crystal; symmetry; system; method; remark; result
tetragonal Br4OW; I4; -0.75% biaxial strain in the (001) plane; DFT (LDA); doubtful; "directional harmonic mean hole mass ⟨1/m_h*⟩⁻¹ 0.405 m0; total energy per atom referenced to zero strain 0.457 meV per atom; direction-averaged in-plane stress σ_ip (positive for tension) -0.363 GPa"
tetragonal LiNa2SbSe4; I-4; -; DFT (r2SCAN); doubtful: it relaxed to a cell whose proportions differ from the given one's by over 8%; directional harmonic mean hole mass ⟨1/m_h*⟩⁻¹ 1.302 m0
triclinic C6H4F8N2O6; P-1; -; HSE06+D3(BJ); doubtful; directional harmonic mean hole mass ⟨1/m_h*⟩⁻¹ 8.706 m0
α-O7V2Zn2; -; -; DFT (PBEsol); doubtful; directional harmonic mean hole mass ⟨1/m_h*⟩⁻¹ 2.049 m0
rhombohedral ordered Rb0.5K2Li0.5As; R-3m; -; hybrid DFT (HSE06); doubtful; directional harmonic mean hole mass ⟨1/m_h*⟩⁻¹ 1.227 m0
LiNbO3-type MgO3Ti; R3c; +2% biaxial strain in the (0001) plane; DFT (PBEsol); -; "directional harmonic mean hole mass ⟨1/m_h*⟩⁻¹ 2.152 m0; total energy per atom referenced to zero strain 9.197 meV per atom; direction-averaged in-plane stress σ_ip (positive for tension) 7.092 GPa"
Pb3ZrTi2O9; Pm; +2.4% uniaxial strain along [001]; DFT (r2SCAN); doubtful; directional harmonic mean hole mass ⟨1/m_h*⟩⁻¹ 0.565 m0
cubic Ba2O6PbU; Fm-3m; -; DFT (PBEsol); -; directional harmonic mean hole mass ⟨1/m_h*⟩⁻¹ 1.988 m0
triclinic C10H14O4Pt; P-1; +1% biaxial strain in the (001) plane; r2SCAN+rVV10; doubtful; directional harmonic mean hole mass ⟨1/m_h*⟩⁻¹ 2.383 m0
rhombohedral HfO6PbSn2; R3; -; TM; -; directional harmonic mean hole mass ⟨1/m_h*⟩⁻¹ 0.505 m0
monoclinic ordered In0.5Ga0.5Cl3; C2; -; rev-vdW-DF2; -; "directional harmonic mean hole mass ⟨1/m_h*⟩⁻¹ 2.043 m0; modulus of rigidity (Hill average) 9.85 GPa; E_VRH 25.16 GPa; Poisson's ratio (Hill) 0.277"
monoclinic Cd5Mg2STe6; Cm; -; DFT (r2SCAN); -; directional harmonic mean hole mass ⟨1/m_h*⟩⁻¹ 0.456 m0
TiSHCl; R3m; +0.8% biaxial strain in the (0001) plane; rVV10; -; "directional harmonic mean hole mass ⟨1/m_h*⟩⁻¹ 1.292 m0; total energy per atom referenced to zero strain 1.302 meV per atom; direction-averaged in-plane stress σ_ip (positive for tension) 1.710 GPa"
rhombohedral ordered Cd0.6Zn0.4Te; R3m; -; DFT (r2SCAN); -; directional harmonic mean hole mass ⟨1/m_h*⟩⁻¹ 0.241 m0
rhombohedral ordered Mg0.5Cd0.5Se0.5Te0.5; R3m; -; HLE17; -; directional harmonic mean hole mass ⟨1/m_h*⟩⁻¹ 0.398 m0
scheelite-type PbWO4; I41/a; +0.5% uniaxial strain along [001]; DFT (PBEsol); -; "directional harmonic mean hole mass ⟨1/m_h*⟩⁻¹ 1.409 m0; total energy per atom referenced to zero strain 0.034 meV per atom; uniaxial stress (tension positive) 0.324 GPa"